Calculated properties

Er2O2Se in P-3m1 / r²SCAN (remark: without LO-TO splitting) / ω_max(Γ) 483 cm-1
ZrSiO4 in I41/amd / r²SCAN / direction-averaged coefficient of linear thermal expansion (CLTE) at 300 K 2.9 ×10⁻⁶ K⁻¹ / linear thermal expansivity α averaged over the range 300–1000 K 4.0 ×10⁻⁶ K⁻¹ / fully quasi-harmonic thermal expansion coefficient at 300 K 2.9 ×10⁻⁶ K⁻¹ / Grüneisen parameter γ at 300 K 0.75 / thermal pressure coefficient γV at 300 K 1.9 MPa/K / ZPE-induced relative change in equilibrium volume 0.57 % of volume; vs observed: linear thermal expansion coefficient 4 10⁻⁶/K (zircon, ceramic, mean), Grüneisen parameter 1.071 (zircon, 298 K)
Ga7N8Sc in Cm / HSE / high-frequency dielectric constant 5.28 / real part of the refractive index 2.30 / optical birefringence 0.027 / electronic zero-frequency reflectivity R(0) 0.155 / electronic contribution to the polarizability 26.4 Å³ per formula unit
MgSnO3 in R3c, at 600 K / r²SCAN / upper cut-off frequency enclosing 50% of the integrated spectral thermal conductivity κ(ω) 79 cm-1 / upper cut-off frequency enclosing 90% of the integrated spectral thermal conductivity κ(ω) 163 cm-1